| compound | case | method | remark | result |
|---|---|---|---|---|
| free-standing HfO2 slab (parent phase: polar orthorhombic Pca21, orientation: (100), cation layers: 6) | polar axis c, 1×2 cell, bare, doped with 1 Si for Hf per 51 Å² cell, dopants in the second cation layer | r2SCAN on r2SCAN+rVV10 geometries | not checked against measurements; the doped film is only metastable | Si substitution energy referenced to α-cristobalite (taken up) and monoclinic HfO2 (given off) 0.384 eV per Si; change in vacuum-level discontinuity on dopant incorporation (surface near the dopants minus remote surface) -0.20 eV |
| vacuum-separated ZrO2 (-111) slab containing 6 cation layers and constructed from the monoclinic structure (space group P21/c) | bare, doped with 1 Si for Zr per 44 Å² cell, dopants in the outermost cation layer | one-shot HSE06 on r2SCAN+rVV10 orbitals and geometries | not checked against measurements | Si substitution energy referenced to α-cristobalite (taken up) and monoclinic ZrO2 (given off) 0.980 eV per Si |